DFT results

According to HSE06 on r²SCAN geometries, F interstitial at the Ga core of the perfect 60° dislocation in GaAs (gallium monoarsenide) (F-43m, cubic) (Burgers vector 1/2⟨110⟩, line along ⟨110⟩, glide plane (111), core structure: glide set, with a 5/7 ring and a single period, one defect per 16.0 Å of line) (remark: not checked against measurements; includes the potential of a charged line, which depends on the cell) has a transition level above the bulk valence band (+1/0, at the core) of 0.45 eV and a transition level above the bulk valence band (0/-1, at the core) of 0.49 eV.
According to r2SCAN meta-GGA, C vacancy at the Si-core 90° basal Shockley partial in SiC (carborundum) (P6_3mc, hexagonal) (4H polytype, Burgers vector 1/3⟨1-100⟩, line along ⟨11-20⟩, glide plane (0001), core structure: glide set, with the single-period reconstruction, one defect per 12.3 Å of line) (remark: not checked against measurements) has a transition level above the bulk valence band (-1/-2, in the bulk) of 2.36 eV.